Within PBEsol, Ga<sub>7</sub>As<sub>6</sub>P (space group I-4m2) (remark: doubtful: two programs disagree under PBEsol) is found to have an ε<sub>∞</sub> (isotropic average) of 13.49 and a static refractive index n(0) averaged over directions of 3.674.

BeZn<sub>3</sub>Te<sub>2</sub>S<sub>2</sub> (space group C2) was studied in PBEsol, where its ε<sub>∞</sub> (isotropic average) equals 7.530 and its static refractive index n(0) averaged over directions equals 2.744.

Within r2SCAN+D3(BJ)-ATM, Mg<sub>2</sub>CdZnO<sub>4</sub> (space group P-4m2) is found to have an ε<sub>∞</sub> (isotropic average) of 3.693 and a static refractive index n(0) averaged over directions of 1.922.

Li<sub>2</sub>SrO<sub>2</sub> (space group P-3m1) was studied in PBEsol, where its ε<sub>∞</sub> (isotropic average) equals 3.458, its static refractive index n(0) averaged over directions equals 1.859 and its birefringence Δn (n<sub>e</sub> − n<sub>o</sub>) equals -0.037.

Within r2SCAN, Cd<sub>2</sub>SnSe<sub>3</sub>S (space group Cm) is found to have an ε<sub>∞</sub> (isotropic average) of 6.026 and a static refractive index n(0) averaged over directions of 2.455.

Within PBEsol, InAl<sub>3</sub>Sb<sub>4</sub> (space group I-42m) (-1% (100) biaxial strain) (remark: doubtful) is found to have an ε<sub>∞</sub> (isotropic average) of 12.93 and a static refractive index n(0) averaged over directions of 3.596.

NaLiCdO<sub>2</sub> (space group P3m1) (+3% biaxial strain in (11-20), no Poisson relaxation) was studied in LDA (remark: doubtful), where its ε<sub>∞</sub> (isotropic average) equals 4.818 and its static refractive index n(0) averaged over directions equals 2.195.

GaAlSTe2 (space group Cc) was studied in r2SCAN, where its ε<sub>∞</sub> (isotropic average) equals 6.742 and its static refractive index n(0) averaged over directions equals 2.597.